Simulation summary

Q: What does PBEsol give for a (100)-oriented surface of mercury lithium telluride (HgLiTe) [#62] (11.8-Å-thick slab) (remark: doubtful: the cells may differ in a second way, such as a distortion that only some of them made, so their differences needn't come from the stated change)?
A: The mean density of states in a window of roughly ±0.2 eV centred on E$_{F}$ is 0.116 states/eV per atom.

Task: estimate the HSE06@PBE result for a (001)-oriented surface of rubidium calcium hydride (Rb$_{2}$CaH$_{4}$) [#139] (7.3-Å-thick slab).
Answer: ionization potential 4.71 eV

Task: estimate the PBEsol+D3(BJ) result for neutral antisite In on the Ga sublattice (site 5 of 5) in indium gallium nitride (InGa$_{5}$N$_{6}$) [#8] (36 atoms per supercell, pure elements as reference) (remark: doubtful: it includes the strain energy of another functional's geometry).
Answer: defect formation energy 1.48 eV

Q: What does PET-OMat-S (machine-learned potential) give for Ga on the Si site in ordered HfSn$_{0.5}$Si$_{0.5}$O$_{4}$ [#119] (1 of 4 replaced)?
A: The substitution energy E$_{sub}$ is 4.40 eV.

Task: estimate the ADP (force field) result for a (010)-oriented surface of ZrNb$_{2}$ intermetallic [#69] (9.9-Å-thick slab).
Answer: E$_{surf}$ 1.20 J/m²

Q: What does r²SCAN give for Sb substituting for Se (site 3 of 5) in a sheet of Sn3SSe5 (1 in 15)?
A: The largest local spin magnetic moment μ$_{spin}$ is 0.180 μ_B.

Task: estimate the PBE+D3(BJ) result for a (11$\bar{2}$0)-oriented surface of ordered CdS$_{0.5}$Se$_{0.5}$ [#160] (8.4-Å-thick slab) (remark: doubtful: it includes the strain energy of another functional's geometry).
Answer: E$_{surf}$ 0.56 J/m²

Task: estimate the PBE result for titanium tin selenide (TiSnSe$_{4}$) [#164] (+1% biaxial strain in the (0001) plane).
Answer: mean density of states in a window of roughly ±0.4 eV centred on E$_{F}$ 0.276 states/eV per atom

Q: What does PET-OMat-S (machine-learned potential) give for a neutral Ni vacancy in NiSi2 [Fm-3m] (24-atom cell, Si-rich)?
A: The defect formation energy is 1.44 eV.

Q: What does rVV10 give for a two-dimensional (2D) nanosheet of AuHO$_{2}$ [#31] (3L) (remark: doubtful)?
A: The ionization potential is 6.65 eV.

Task: estimate the r2SCAN+D3(BJ) result for a neutral H vacancy (12-fold site) in Sr2H3I [P-3m1] (24-atom cell).
Answer: cell spin magnetic moment 1.001 μ_B and largest local spin magnetic moment μ$_{spin}$ 0.028 μ_B

Q: What does PBE give for Pt$_{3}$S$_{2}$Se$_{4}$ [#12] (remark: doubtful: it includes the strain energy of another functional's geometry)?
A: The heat of formation is -0.35 eV per atom.

Q: What does PBEsol give for a (101) surface slab of MoNi intermetallic (thickness ≈ 11 Å, indexed as {111} in the underlying cubic cell, Pt substituted for the outermost Ni)?
A: The mean density of states in a window of roughly ±0.2 eV centred on E$_{F}$ is 1.044 states/eV per atom.

Q: What does PBEsol give for B2 AlCo [#221] (remark: doubtful: the cell and its end members may not have kept one structure)?
A: The mixing energy relative to Al and Co in the Fm$\bar{3}$m structure is -618.1 meV per atom.

Task: estimate the r²SCAN result for a (100)-oriented surface of titanium ruthenium oxide (TiRuO$_{4}$) [#113] (9.3-Å-thick slab).
Answer: E$_{surf}$ 1.43 J/m²

Task: estimate the PBE result for the (0001) surface of Fe2Ni [P-3m1] (4.9 Å film).
Answer: mean density of states in a window of roughly ±0.2 eV centred on E$_{F}$ 0.887 states/eV per atom, spin polarization around the Fermi energy -65.94 % and largest local spin magnetic moment μ$_{spin}$ 2.942 μ_B

Task: estimate the PBEsol result for a two-dimensional (2D) nanosheet of MnFeP$_{2}$Te$_{6}$ (remark: doubtful).
Answer: mean density of states in a window of roughly ±0.4 eV centred on E$_{F}$ 0.613 states/eV per atom, spin polarization around the Fermi energy -4.10 % and largest local spin magnetic moment μ$_{spin}$ 3.582 μ_B

Task: estimate the r²SCAN result for CdPb3S2Se2 [I4/mmm] (remark: doubtful: the cell and its end members may not have kept one structure).
Answer: mixing energy relative to Pb$_{2}$SSe and Cd$_{2}$SSe in the P4/mmm structure 26.34 meV per atom

Task: estimate the PBE+rVV10L result for Se on the S site in niobium tin sulfide (NbSnS$_{2}$) [#194] (1 of 16 replaced) (remark: doubtful: it includes the strain energy of another functional's geometry).
Answer: substitution energy E$_{sub}$ 0.56 eV

Task: estimate the EAM (force field) result for Ni2CuAl [Pmm2] (remark: doubtful: it relaxed to a cell whose proportions differ from the given one's by over 8%).
Answer: shear modulus (VRH average) 32.02 GPa, E$_{VRH}$ 83.84 GPa, ν$_{H}$ 0.309, polycrystalline longitudinal sound velocity 4.125 km/s, polycrystalline transverse sound velocity 2.168 km/s and elastic-constant Debye temperature T$_{D}$ 309.6 K

Q: What does PW91 give for LiSbS$_{2}$ [#11]?
A: The heat of formation is -0.68 eV per atom.

Q: What does PBEsol give for a two-dimensional (2D) nanosheet of hafnium zirconium tantalum sulfide (HfZrTaS$_{6}$) (remark: doubtful)?
A: The mean density of states in a window of roughly ±0.4 eV centred on E$_{F}$ is 0.324 states/eV per atom.

Task: estimate the PBE result for a (001)-oriented surface of FeGa$_{3}$ intermetallic [#136] (13.2-Å-thick slab) (remark: doubtful).
Answer: E$_{surf}$ 1.72 J/m²

Q: What does PBEsol give for O on the F site in rutile MgF$_{2}$ (biaxial ε$_{∥}$ = -2.4% on (001), 6.25% O)?
A: The lattice parameter a is 4.514 Å, the c is 3.117 Å, the average bond length at the dopant site (3 nearest neighbors) is 2.009 Å and the lattice volume change on a per-atom basis is 0.350 %.